Formula	Space group	Theory	Elastic stiffness coefficient c44 [GPa]	Poisson's ratio νH in the Hill approximation	Longitudinal wave speed cL in a polycrystal [km/s]	vt (polycrystal) [km/s]	ΘD (elastic) [K]
LaNiSiN	P4/nmm, tetragonal	SevenNet-0 (machine-learned potential)	47.23	0.375	5.348	2.389	323.1